Simulation summary

Formula & Space group & System & Functional & Remark & Surface energy [J/m²] & lab value \\
\hline
hcp Mn & P63/mmc & (0001) surface, 8.0 Å film & PET-OMAD-S (machine-learned potential) & - & 3.09 & - \\
ZnO(110) surface & F$\bar{4}$3m, No. 216 & 6.4 Å film & DFT-LDA & doubtful: it includes the strain energy of another functional's geometry & 1.16 & - \\
SiGeO$_4$(100) surface & P2$_1$, No. 4 & 4.4 Å film & DFT-LDA & - & 0.67 & - \\
NbYO$_4$(001) surface & P2/c, No. 13 & 5.3 Å film & SevenNet-l3i5 (machine-learned potential) & - & 0.74 & - \\
Pb$_5$SSe$_4$(010) surface & Immm, No. 71 & 9.3 Å film & DFT (PBE) & - & 0.21 & - \\
γ-CuBr & F-43m & (110) surface, 6.1 Å film & CHGNet 0.3.0 (machine-learned potential) & - & -0.04 & - \\
C14 Cr$_2$Hf(10$\bar{1}$0) surface & - & 4.3 Å film & DFT (r2SCAN) & - & 2.80 & - \\
fcc Co(110) surface & - & 5.0 Å film & r²SCAN+rVV10 & doubtful: it includes the strain energy of another functional's geometry & 3.02 & Co (Fm-3m): mean surface energy = 2.282 J/m² (high temperature, near melting point) \\
B2 CoFe(110) surface & - & 12.1 Å film & DFT (PBE) & - & 2.28 & - \\
PtZrSi(001) surface & Pnma, No. 62 & 11.3 Å film & MACE-MPA-0+D3(BJ) (machine-learned potential) & - & 2.81 & - \\
Hg$_2$Cd$_3$Se$_5$(100) surface & I$\bar{4}$m2, No. 119 & 8.7 Å film & DFT (PBEsol) & - & 0.27 & - \\
Sr2MoRuO6 & I4/m & (100) surface, 11.2 Å film & MACE-MPA-0 (machine-learned potential) & - & 1.05 & - \\
B2 MgAu & Pm-3m & (110) surface, 11.5 Å film & DFT (PBE) & doubtful: it includes the strain energy of another functional's geometry & 0.78 & - \\
Al$_2$ScGa$_3$N$_6$(10$\bar{1}$0) surface & P31m, No. 157 & 14.6 Å film & DFT (PBE) & - & 1.86 & - \\
RuIr & P-6m2 & (11-20) surface, 5.5 Å film & DFT (PBEsol) & doubtful: it includes the strain energy of another functional's geometry & 3.76 & - \\
β-Si$_3$N$_4$(0001) surface & - & 7.3 Å film & PET-OMat-S (machine-learned potential) & - & 2.72 & Si3N4 (phase not stated): mean surface energy = 1.8 J/m² (clean powder) \\
B3N2As & C2/m & (100) surface, 16.2 Å film & DFT (PBE) & - & 0.18 & - \\
HfO2 & Pbca & (001) surface, 5.1 Å film & DFT-LDA & doubtful: it includes the strain energy of another functional's geometry & 1.84 & - \\
RhNiAl2 & P4/mmm & (110) surface, 8.3 Å film & optB88-vdW & doubtful: it includes the strain energy of another functional's geometry & 1.73 & - \\
Zn$_2$SeS(100) surface & Pmn2$_1$, No. 31 & 5.8 Å film & PET-OMat-S+D3(BJ) (machine-learned potential) & - & 0.57 & - \\
InScN$_2$(010) surface & C2/m, No. 12 & 4.9 Å film & DFT (PBE) & - & 2.14 & - \\
CdMgS$_2$(11$\bar{2}$0) surface & R3m, No. 160 & 4.1 Å film & DFT (PBEsol) & - & 0.45 & - \\
TiHfN(100) surface & Pmn2$_1$, No. 31 & 4.7 Å film & DFT (PBEsol) & - & 2.65 & - \\
CuAl(110) surface & P4/mmm, No. 123 & 5.9 Å film & EAM (force field) & - & 1.43 & - \\
Ti2CN & R-3m & (11-20) surface, 7.5 Å film & DFT (PBE) & doubtful: it includes the strain energy of another functional's geometry & 3.18 & - \\
CoFe$_4$(001) surface & C2/c, No. 15 & 6.6 Å film & DFT (PBEsol) & doubtful & 4.07 & - \\
ZnSrPF(100) surface & P4/nmm, No. 129 & 6.1 Å film & DFT (PBE) & - & 0.74 & - \\
CuSi$_2$P$_3$(11$\bar{2}$0) surface & P3m1, No. 156 & 7.5 Å film & RPBE+D3 & doubtful: it includes the strain energy of another functional's geometry & 0.79 & - \\
Cd$_2$SSe(110) surface & P4/mmm, No. 123 & 5.5 Å film & WC & doubtful: it includes the strain energy of another functional's geometry & 0.27 & - \\
MoWN$_2$(100) surface & Imm2, No. 44 & 8.6 Å film & rev-vdW-DF2 & doubtful: it includes the strain energy of another functional's geometry & 2.28 & - \\
Pb3Si5 & R3m & (11-20) surface, 10.7 Å film & DFT-LDA & doubtful: it includes the strain energy of another functional's geometry & 0.92 & - \\
delafossite CoPdO$_2$(11$\bar{2}$0) surface & R$\bar{3}$m, No. 166 & 4.2 Å film & PET-MAD-S 1.6 (machine-learned potential) & - & 2.01 & - \\